With DFT (r2SCAN), we obtain for a neutral oxygen vacancy (site 2 of 3) in monoclinic RbSO₂H in C2/m, #12 (calculated in a cell of 40 atoms) an average outward displacement of the defect's nearest neighbors of 0.036 angstrom and a maximum host-atom displacement Δr_max of 0.135 angstrom.
Calculations on a neutral nickel vacancy (7-fold site) in hexagonal SrCaNi₄Sn₂ in P-6m2, #187 (calculated in a cell of 32 atoms) with DFT (r2SCAN) yield an average outward displacement of the defect's nearest neighbors of -0.015 angstrom and a maximum host-atom displacement Δr_max of 0.130 angstrom.
With DFT (r2SCAN), we obtain for a neutral gallium vacancy (site 2 of 2) in tetragonal CuGa₅Te₈ in P-42m, #111 (calculated in a cell of 28 atoms) an average outward displacement of the defect's nearest neighbors of -0.205 angstrom and a maximum host-atom displacement Δr_max of 0.243 angstrom.
Calculations on a neutral phosphorus vacancy (site 1 of 3) in monoclinic Ga₅AlN₃P₃ in Cm, #8 (calculated in a cell of 36 atoms) with DFT (r2SCAN) yield an average outward displacement of the defect's nearest neighbors of -0.244 angstrom and a maximum host-atom displacement Δr_max of 0.504 angstrom.
With DFT (r2SCAN), we obtain for a neutral carbon vacancy in trigonal Nb₂MoCN₂ in P3m1, #156 (calculated in a cell of 24 atoms) an average outward displacement of the defect's nearest neighbors of 0.011 angstrom and a maximum host-atom displacement Δr_max of 0.048 angstrom.
Calculations on a neutral cobalt vacancy in B2 CoFe (calculated in a cell of 32 atoms) with DFT (r2SCAN) yield an average outward displacement of the defect's nearest neighbors of -0.069 angstrom and a maximum host-atom displacement Δr_max of 0.069 angstrom.
Calculations on neutral antisite aluminum on the lanthanum sublattice in hexagonal La₃VAlS₇ in P6₃, #173 (calculated in a cell of 24 atoms) with DFT (r2SCAN) (remark: not the ground state) yield an average outward displacement of the defect's nearest neighbors of -0.116 angstrom and a maximum host-atom displacement Δr_max of 0.516 angstrom.
With DFT (r2SCAN), we obtain for a neutral La-on-Ni antisite (6-fold site) in LaZrNi8B2 in P6/mmm (36-atom cell) an average outward displacement of the defect's nearest neighbors of 0.116 angstrom and a maximum host-atom displacement Δr_max of 0.229 angstrom.
With DFT (r2SCAN), we obtain for neutral antisite ruthenium on the copper sublattice in monoclinic SrRuCuO₅ in C2/c, #15 (calculated in a cell of 32 atoms) an average outward displacement of the defect's nearest neighbors of -0.073 angstrom and a maximum host-atom displacement Δr_max of 0.241 angstrom.
Calculations on a neutral carbon vacancy (site 6 of 8) in monoclinic W₃Si₅C₈ in Pm, #6 (calculated in a cell of 64 atoms) with DFT (r2SCAN) yield an average outward displacement of the defect's nearest neighbors of 0.353 angstrom and a maximum host-atom displacement Δr_max of 0.868 angstrom.
With DFT (r2SCAN), we obtain for a neutral niobium vacancy (site 3 of 3) in trigonal Nb₃V₂CN₄ in P3m1, #156 (calculated in a cell of 40 atoms) an average outward displacement of the defect's nearest neighbors of 0.085 angstrom and a maximum host-atom displacement Δr_max of 0.137 angstrom.
With DFT (r2SCAN), we obtain for neutral antisite antimony on the tellurium sublattice (site 2 of 3) in tetragonal La₂SbTe₃ in P4/nmm, #129 (calculated in a cell of 24 atoms) an average outward displacement of the defect's nearest neighbors of -0.013 angstrom and a maximum host-atom displacement Δr_max of 0.038 angstrom.
Calculations on a neutral selenium vacancy (site 1 of 5) in trigonal HfPd₄Te₅Se₅ in P3m1, #156 (calculated in a cell of 45 atoms) with r2SCAN+rVV10 yield an average outward displacement of the defect's nearest neighbors of 0.010 angstrom and a maximum host-atom displacement Δr_max of 0.298 angstrom.
Calculations on a neutral Sn vacancy in Rb2CdSn in Cmcm (32-atom cell) with DFT (r2SCAN) yield an average outward displacement of the defect's nearest neighbors of -0.119 angstrom and a maximum host-atom displacement Δr_max of 0.193 angstrom.
With DFT-PBEsol, we obtain for neutral antisite mercury on the tellurium sublattice (site 3 of 4) in monoclinic Hg₂ZnSTe₂ in Cm, #8 (calculated in a cell of 36 atoms) an average outward displacement of the defect's nearest neighbors of -0.111 angstrom and a maximum host-atom displacement Δr_max of 1.329 angstrom.
With DFT (r2SCAN), we obtain for neutral antisite indium on the antimony sublattice in monoclinic In₃AlAs₃Sb in Pm, #6 (calculated in a cell of 32 atoms) an average outward displacement of the defect's nearest neighbors of -0.035 angstrom and a maximum host-atom displacement Δr_max of 0.388 angstrom.